Simulation summary

K8NaLi3As4 (space group Imm2), on the lattice of K8NaLi3P4 by DFT-r2SCAN => mean nearest-neighbor separation 3.064 Å, average distance from the As site to its first coordination shell 3.072 Å
CsBr (cesium bromide) (space group Pm-3m), constrained to the TlBr lattice by DFT-HSE06 => mean nearest-neighbor separation 3.494 Å, mean Cs-site bond distance (CN = 8) 3.494 Å
V5Se2S2 (space group C2/m), +3.6% (001) biaxial strain, out-of-plane dimension fixed by DFT-r2SCAN => mean nearest-neighbor separation 2.450 Å, shortest S–neighbor distance in the first coordination shell 2.393 Å, maximum distance from S to its first-shell neighbors 2.532 Å
U3Si (triuranium silicide) (space group I4/mcm), +2.4% (100) biaxial strain, out-of-plane dimension fixed by DFT-r2SCAN => mean nearest-neighbor separation 2.901 Å, shortest U–neighbor distance in the first coordination shell 2.876 Å, maximum distance from U to its first-shell neighbors 3.240 Å